Calculations on a ruthenium-for-titanium substitution (Ru_{Ti}) in Heusler TiCu2Al (1-in-8 replacement) with r²SCAN yield a density of states within about 0.4 eV of the Fermi energy of 0.487 states/eV per atom.
With r2SCAN+rVV10, we obtain for Zr3TiSeTe7 (P3m1) (remark: doubtful: the k-mesh, or the interpolation on it, may be too coarse) a density of states within about 0.4 eV of the Fermi energy of 0.370 states/eV per atom.
With PBEsol+D3, we obtain for neutral antisite boron on the aluminum sublattice (B_{Al}) in Mg3AlB8 (P6/mmm, hexagonal) (vs. pure elements, 48 atoms/cell) (remark: doubtful: it includes the strain energy of another functional's geometry) a ΔEf of 3.2 eV.
With PET-OMat-S (machine-learned potential), we obtain for Sc2HfPd3Ge3 (Amm2, orthorhombic) (remark: without LO-TO splitting) a highest-frequency Γ mode without LO–TO splitting of 237 cm⁻¹.
With HSE06, we obtain for the (101) Sc2Cu2Bi surface (P4/mbm, tetragonal) (film 6.7 angstroms in thickness) a WF of 3.0 eV.
With r²SCAN, we obtain for the (100) IrPdZnSn surface (I-4m2, tetragonal) (film 10.3 angstroms in thickness) a computed band-gap energy of 0.0 eV.
With HISS, we obtain for ScZnIn (P63mc, hexagonal) a density of states within about 0.2 eV of the Fermi energy of 0.161 states/eV per atom.
Calculations on the (110) TaCu surface (P4/nmm, tetragonal) (film 7.9 angstroms in thickness) with HSE03 yield a computed band-gap energy of 0.0 eV.